compound & symmetry & functional & result \\
\hline
Tl3Sc(BO3)2 & P-3m1 & r²SCAN shifted to the HSE06 gap & ordinary-ray index of refraction at a wavelength of 589 nm 2.48; refractive index nc at 589 nm 2.23 \\
Li3V2(HPO4)2(PO4)2 & P1 & r²SCAN+U shifted to the HSE06 gap & refractive index at 39° from [001] at a wavelength of 589 nm 1.06; principal refractive index at 589 nm (45° from b) 1.63; index of refraction at 13° to the a-axis for a wavelength of 589 nm 1.82 \\
NiRe2O8·4H2O & P-1 & r²SCAN+U+rVV10 shifted to the HSE06 gap & principal refractive index at 589 nm (31° from b) 1.82; index of refraction at 55° to the a-axis for a wavelength of 589 nm 1.86; refractive index at 39° from [001] at a wavelength of 589 nm 1.87 \\
K3Mo2O7Br & P63/mmc & r²SCAN shifted to the HSE06 gap & ordinary-ray index of refraction at a wavelength of 589 nm 1.91; refractive index nc at 589 nm 1.82 \\
CsNiNbO2F4 & C2 & r²SCAN+U shifted to the HSE06 gap & refractive index at 11° from [001] at a wavelength of 589 nm 1.68; refractive index at 589 nm for light polarized along b 1.71; index of refraction at 33° to the a-axis for a wavelength of 589 nm 1.84 \\
K3V(O2)4 & I-42m & r²SCAN shifted to the HSE06 gap & ordinary-ray index of refraction at a wavelength of 589 nm 1.78; refractive index nc at 589 nm 1.82 \\
LiTlCdO3 & P21/m & r²SCAN shifted to the HSE06 gap & refractive index at 589 nm for light polarized along b 2.45; index of refraction at 6° to the a-axis for a wavelength of 589 nm 2.46; index of refraction at 589 nm almost perpendicular to the ab-plane 2.68 \\
Pb2O(OH)I & C2/m & r²SCAN+rVV10 shifted to the HSE06 gap & refractive index at 589 nm for light polarized along b 2.07; refractive index at 589 nm normal to the ab plane 2.30; refractive index na at 589 nm 2.39 \\